Calculated properties

Calculations on Ru2Al3 (I4/mmm) ((110) top surface, current in that plane and perpendicular to [1-10], single crystal with fully diffuse surfaces) with r²SCAN + a Boltzmann size-effect model (remark: not checked against measurements; its bulk resistivity comes from a calculation that missed its lab check) yield a square-wire resistivity at 295 K and 5 nm linewidth of 104 uOhm cm, a square-wire resistivity at 295 K and 10 nm linewidth of 61.1 uOhm cm and a square-wire resistivity at 295 K and 20 nm linewidth of 40.0 uOhm cm.

With r²SCAN + a Boltzmann size-effect model, we obtain for CrB-type calcium monosilicide (single-crystalline, (011) top surface, I ∥ [100], specularity parameter p = 0 at all surfaces) (remark: not checked against measurements; its bulk resistivity comes from a calculation that missed its lab check) a square-wire resistivity at 295 K and 5 nm linewidth of 91.6 uOhm cm, a square-wire resistivity at 295 K and 10 nm linewidth of 65.7 uOhm cm and a square-wire resistivity at 295 K and 20 nm linewidth of 52.3 uOhm cm.

With r²SCAN + a Boltzmann size-effect model, we obtain for CaCu5 (P6/mmm) ((10-10) top surface, current along [0001], single crystal with fully diffuse surfaces) (remark: not checked against measurements; its bulk resistivity comes from a calculation that missed its lab check) a square-wire resistivity at 295 K and 5 nm linewidth of 14.2 uOhm cm, a square-wire resistivity at 295 K and 10 nm linewidth of 8.82 uOhm cm and a square-wire resistivity at 295 K and 20 nm linewidth of 6.19 uOhm cm.

With r²SCAN + a Boltzmann size-effect model, we obtain for TiPt8 (I4/mmm) ((110) top surface, current along [001], single crystal with fully diffuse surfaces) (remark: not checked against measurements; its bulk resistivity comes from a calculation that missed its lab check) a square-wire resistivity at 295 K and 5 nm linewidth of 26.2 uOhm cm, a square-wire resistivity at 295 K and 10 nm linewidth of 19.0 uOhm cm and a square-wire resistivity at 295 K and 20 nm linewidth of 15.0 uOhm cm.

With r²SCAN + a Boltzmann size-effect model, we obtain for GaRhLi₂ (F4̄3m) (monocrystalline, zero surface specularity, mean over crystallographic orientations) (remark: not checked against measurements; its bulk resistivity comes from a calculation that missed its lab check) a square-wire resistivity at 295 K and 5 nm linewidth of 26.4 uOhm cm, a square-wire resistivity at 295 K and 10 nm linewidth of 17.1 uOhm cm, a square-wire resistivity at 295 K and 20 nm linewidth of 12.5 uOhm cm and a square-wire resistivity at 295 K and 50 nm linewidth of 9.74 uOhm cm.

With r²SCAN + a Boltzmann size-effect model, we obtain for D011 NiAl₃ (single-crystalline, (001) top surface, I ∥ [100], specularity parameter p = 0 at all surfaces) (remark: not checked against measurements; its bulk resistivity comes from a calculation that missed its lab check) a square-wire resistivity at 295 K and 5 nm linewidth of 52.2 uOhm cm, a square-wire resistivity at 295 K and 10 nm linewidth of 32.7 uOhm cm and a square-wire resistivity at 295 K and 20 nm linewidth of 23.0 uOhm cm.

Calculations on fluorite-type nickel disilicide (monocrystalline with (111) top facet, current flow in the plane of that facet and normal to [101̄], zero surface specularity) with r²SCAN + a Boltzmann size-effect model (remark: not checked against measurements; its bulk resistivity comes from a calculation that missed its lab check) yield a square-wire resistivity at 295 K and 5 nm linewidth of 39.8 uOhm cm, a square-wire resistivity at 295 K and 10 nm linewidth of 25.8 uOhm cm and a square-wire resistivity at 295 K and 20 nm linewidth of 18.5 uOhm cm.

Calculations on fcc copper (monocrystalline with (111) top facet, current flow in the plane of that facet and normal to [101̄], zero surface specularity) with r²SCAN + a Boltzmann size-effect model (remark: not checked against measurements) yield a square-wire resistivity at 295 K and 5 nm linewidth of 15.5 uOhm cm, a square-wire resistivity at 295 K and 10 nm linewidth of 8.55 uOhm cm and a square-wire resistivity at 295 K and 20 nm linewidth of 5.05 uOhm cm.

With r²SCAN + a Boltzmann size-effect model, we obtain for L12 Ga₃Lu (monocrystalline with (110) top facet, current flow in the plane of that facet and normal to [001], zero surface specularity) (remark: not checked against measurements; its bulk resistivity comes from a calculation that missed its lab check) a square-wire resistivity at 295 K and 5 nm linewidth of 28.6 uOhm cm, a square-wire resistivity at 295 K and 10 nm linewidth of 20.7 uOhm cm and a square-wire resistivity at 295 K and 20 nm linewidth of 16.6 uOhm cm.

With r²SCAN + a Boltzmann size-effect model, we obtain for AgPd₅P (P4/mmm) (monocrystalline with (110) top facet, current flow in the plane of that facet and normal to [11̄0], zero surface specularity) (remark: not checked against measurements; its bulk resistivity comes from a calculation that missed its lab check) a square-wire resistivity at 295 K and 5 nm linewidth of 37.5 uOhm cm, a square-wire resistivity at 295 K and 10 nm linewidth of 24.4 uOhm cm and a square-wire resistivity at 295 K and 20 nm linewidth of 17.5 uOhm cm.

Calculations on CrB-type AlHf (monocrystalline, zero surface specularity, mean over crystallographic orientations) with r²SCAN + SOC + a Boltzmann size-effect model (remark: not checked against measurements; its bulk resistivity comes from a calculation that missed its lab check) yield a square-wire resistivity at 295 K and 5 nm linewidth of 67.6 uOhm cm, a square-wire resistivity at 295 K and 10 nm linewidth of 49.4 uOhm cm, a square-wire resistivity at 295 K and 20 nm linewidth of 40.4 uOhm cm and a square-wire resistivity at 295 K and 50 nm linewidth of 35.4 uOhm cm.

With r²SCAN + a Boltzmann size-effect model, we obtain for Pd₅Ca (P6/mmm) (monocrystalline, zero surface specularity, mean over crystallographic orientations) (remark: not checked against measurements; its bulk resistivity comes from a calculation that missed its lab check) a square-wire resistivity at 295 K and 5 nm linewidth of 41.7 uOhm cm, a square-wire resistivity at 295 K and 10 nm linewidth of 30.7 uOhm cm, a square-wire resistivity at 295 K and 20 nm linewidth of 25.2 uOhm cm and a square-wire resistivity at 295 K and 50 nm linewidth of 22.0 uOhm cm.

With r²SCAN + SOC + a Boltzmann size-effect model, we obtain for α-ThSi2-type LaSi2 (I41/amd) (averaged over orientations, single crystal with fully diffuse surfaces) (remark: not checked against measurements; its bulk resistivity comes from a calculation that missed its lab check) a square-wire resistivity at 295 K and 5 nm linewidth of 51.9 uOhm cm, a square-wire resistivity at 295 K and 10 nm linewidth of 37.1 uOhm cm, a square-wire resistivity at 295 K and 20 nm linewidth of 29.7 uOhm cm and a square-wire resistivity at 295 K and 50 nm linewidth of 25.5 uOhm cm.

With r²SCAN + a Boltzmann size-effect model, we obtain for tetragonal Mo5Si3 (I4/mcm) ((101) top surface, current in that plane and perpendicular to [11-1], single crystal with fully diffuse surfaces) (remark: not checked against measurements; its bulk resistivity comes from a calculation that missed its lab check) a square-wire resistivity at 295 K and 5 nm linewidth of 65.0 uOhm cm, a square-wire resistivity at 295 K and 10 nm linewidth of 52.3 uOhm cm and a square-wire resistivity at 295 K and 20 nm linewidth of 46.1 uOhm cm.

Calculations on Au₃Cu (Pm3̄m) (monocrystalline with (111) top facet, current flow in the plane of that facet and normal to [101̄], zero surface specularity) with r²SCAN + a Boltzmann size-effect model (remark: not checked against measurements; its bulk resistivity comes from a calculation that missed its lab check) yield a square-wire resistivity at 295 K and 5 nm linewidth of 24.9 uOhm cm, a square-wire resistivity at 295 K and 10 nm linewidth of 15.0 uOhm cm and a square-wire resistivity at 295 K and 20 nm linewidth of 9.96 uOhm cm.

With PBEsol + a Boltzmann size-effect model, we obtain for Au₅Sr (P6/mmm) (monocrystalline, zero surface specularity, mean over crystallographic orientations) (remark: not checked against measurements; its bulk resistivity comes from a calculation that missed its lab check) a square-wire resistivity at 295 K and 5 nm linewidth of 48.2 uOhm cm, a square-wire resistivity at 295 K and 10 nm linewidth of 31.2 uOhm cm, a square-wire resistivity at 295 K and 20 nm linewidth of 22.6 uOhm cm and a square-wire resistivity at 295 K and 50 nm linewidth of 17.5 uOhm cm.